Simulation summary

interface of Ga0.875Al0.125As with Al0.5625In0.4375P (substrate: GaAs(001))
functional: HSE06 + spin-orbit coupling
conduction band offset of the second layer with respect to the first layer: -0.00465 eV
valence band offset of the first layer with respect to the second layer: 0.742 eV
calculated bandgap of the first layer: 1.44 eV
calculated bandgap of the second layer: 2.18 eV

WSe2(0001) (P63/mmc) covered by TaO2(100) (P42/mnm)
functional: r²SCAN+rVV10 with HSE06 band edges
remark: this method failed a lab check: a barrier's change between two metals on one substrate
n-type Schottky barrier: 0.494 eV
p-type Schottky barrier: 0.921 eV

Cu(001) on GeO2(110) (rutile structure)
functional: r²SCAN+rVV10
remark: this method failed a lab check: a work of adhesion's change between two substrates
ideal work of separation (W_sep): 1.54 J/m^2
work of adhesion (lesser of the work of separation and twice the metal surface energy): 1.54 J/m^2
wetting angle: 104 degrees

P3221 SiO2(10-11) on P3121 GeO2(01-11), fit 4
functional: r²SCAN+rVV10 with HSE06 band edges
valence band offset of the film with respect to the substrate: -0.0480 eV
conduction band offset of the film with respect to the substrate: 2.38 eV

GaP/ZnS on ZnS(110)
functional: HSE06 + spin-orbit coupling
remark: this method failed a lab check: barrier for electrons
conduction band offset of the second layer with respect to the first layer: 0.147 eV

BeO(10-10) (P63mc) grown on YAlO3(110) (Pnma)
functional: r²SCAN+rVV10
separation work: 1.90 J/m^2
shortest distance across the interface: 1.63 angstrom
interface dipole (ID): 1.90 eV

NaBr(100) (Fm-3m) grown on Ba3V2O8(0001) (R-3m)
functional: r²SCAN+rVV10 with HSE06 band edges
valence band offset of the film with respect to the substrate: 0.486 eV
conduction band offset of the film with respect to the substrate: 0.482 eV

LaTa gate on Al2O3
functional: r²SCAN with HSE06 band edges
remark: a learned potential made the glass; doubtful
p-type Schottky barrier: 4.98 eV

In2O3(110) (Ia-3) grown on HfO2(110) (Fm-3m)
functional: r²SCAN+rVV10
separation work: 3.03 J/m^2
shortest distance across the interface: 2.09 angstrom
interface dipole (ID): -0.0959 eV

SnF4(001) (I4/mmm) grown on PbZrO3(100) (Pbam), coincidence cell 2
functional: r²SCAN+rVV10 with HSE06 band edges
valence band offset of the film with respect to the substrate: -5.13 eV
conduction band offset of the film with respect to the substrate: -3.12 eV

Pm-3m KMgF3(100) on Fd-3m C(100)
functional: r²SCAN+rVV10
separation work: 0.642 J/m^2
shortest distance across the interface: 2.37 angstrom

Na3Zn2Al3S8 (P-4)
functional: DD-r²SCANH with spin-orbit coupling
smallest vertical gap relative to the band gap E_g, both from DD-r2SCANH: 0.08 eV

Fm-3m Rh(100) on C2/m TaTe2(20-1)
functional: r²SCAN+rVV10
separation work: 2.03 J/m^2
shortest distance across the interface: 2.53 angstrom
work function of the film minus that of the substrate: 0.247 eV

TiTa2C2 (R-3m)
functional: DFT-r2SCAN
mass density: 11.65 g/cm3
energy above the lowest-energy combination of other phases: -24 meV/atom
cohesive energy E_c: 8.02 eV atom⁻¹
total DOS at the Fermi energy: 0.19 per eV per atom

Zn2SnO4(010) (Imma) [spinel (110)] covered by ZrAl3(101) (I4/mmm)
functional: r²SCAN+rVV10 with HSE06 band edges
remark: this method failed a lab check: a barrier's change between two metals on one substrate
n-type Schottky barrier: -0.0787 eV
p-type Schottky barrier: 2.89 eV

Im-3m Mo(100) on I41/amd ZrSiO4(100), fit 2
functional: r²SCAN+rVV10
remark: this method failed a lab check: work of separation
separation work: 1.52 J/m^2

GaN channel with a Si0.4Zr0.6O2 dielectric
functional: r²SCAN with hybrid band edges
remark: a learned potential made the glass; this method failed a lab check: barrier for electrons
conduction band offset of the insulator with respect to the semiconductor: 2.08 eV

Cr(110)/scheelite-type CaWO4(001) interface
functional: r²SCAN+rVV10
remark: this method failed a lab check: a work of adhesion's change between two substrates
ideal work of separation (W_sep): 1.54 J/m^2
work of adhesion (lesser of the work of separation and twice the metal surface energy): 1.54 J/m^2
wetting angle: 121 degrees

ScZrTiReOs2 (P4mm)
functional: DFT-r2SCAN
mass density: 12.70 g/cm3
energy above the lowest-energy combination of other phases: 160 meV/atom
cohesive energy E_c: 6.74 eV atom⁻¹
total DOS at the Fermi energy: 0.77 per eV per atom

WTe3O12 (R-3)
functional: r²SCAN+rVV10
mass density: 6.51 g/cm3
energy above the lowest-energy combination of other phases: 38 meV/atom
cohesive energy E_c: 4.44 eV atom⁻¹

GeBi2Te4 on phosphorene
functional: HSE06 with r²SCAN's spin-orbit shift
calculated bandgap of the bottom layer: 1.55 eV

interface of In0.625Ga0.375As0.9375P0.0625 with InP (substrate: InP(001))
functional: HSE06 + spin-orbit coupling
conduction band offset of the second layer with respect to the first layer: 0.355 eV
valence band offset of the first layer with respect to the second layer: 0.434 eV
calculated bandgap of the first layer: 0.595 eV
calculated bandgap of the second layer: 1.38 eV

Cr(110)/monazite-type LaPO4(010) interface
functional: r²SCAN+rVV10 with HSE06 band edges
n-type Schottky barrier: 2.93 eV

Sc(0001)/ML MoSSe (Se side down) junction
functional: r²SCAN+rVV10 with HSE06 band edges
remark: the sheet didn't stay whole; this method failed a lab check: a barrier's change between two contacts, against spectra
n-type Schottky barrier: 0.663 eV
p-type Schottky barrier: 1.28 eV